Computed values

We ran r²SCAN+rVV10 on SiMe4 adsorbed on bare monoclinic HfO2(001) (undissociated, 0.95 molecules/nm²) (remark: the surface is metastable, as it has a lower form) and found that its surface deformation energy is 0.13 eV, its adsorbate strain energy (distortion/interaction analysis) is 0.08 eV, its interaction energy of the strained adsorbate and surface in the distortion/interaction analysis is -0.88 eV and its nonlocal correlation contribution to the adsorption energy (dispersion) is -0.36 eV.
We ran HSE06 on r²SCAN geometries on an O atom (bonded to 1 In and 2 Ga; 3.85 Å from the defect) at interstitial H (charge -1; as a hydroxyl; nearest metals Ga at 2.4 Å, In at 2.6 Å, Ga at 2.7 Å, Ga at 2.8 Å and Ga at 3.1 Å) in amorphous In-Ga oxide (In:Ga = 1:2) (remark: such values missed their lab check; a learned potential made the glass; metals trap two of the electrons, and in HSE06 such forms are almost never as stable as charge +1; includes a lasting rearrangement of the glass) and found that its nuclear quadrupole coupling constant C_Q of ¹⁷O is 5.41 MHz.
We ran r²SCAN on Pca2₁ HfO2 with 12.5% Sc on cation sites, compensated by vacancies on 3.12% of O sites ((001) thin film, in-plane biaxial strain 0%, one Hf28Sc4O62 quasirandom supercell, homogeneous ferroelectric switching along the Pbcm path in which O²⁻ penetrates the cation planes) (remark: not checked against measurements) and found that its polarisation switching barrier is 166.6 meV per formula unit, its E_reversed − E_initial (dopants fixed in place) is 7.4 meV per formula unit and its spontaneous polarization P_s (half the switched charge along c) is 70.9 μC cm⁻².
We ran DFT-LDA on a bilayer of MoSSe (S-Mo-Se from the bottom) on MoSSe (Se-Mo-S from the bottom) in AbA AbA stacking (at -4% biaxial strain, sites lettered from the bottom, anions in capitals) (remark: not checked against measurements) and found that its energy difference ΔE with respect to the AbA BcB stacking order is 64.55 meV per unit cell and its vdW gap d_vdW (atomic plane to atomic plane) is 3.657 Å.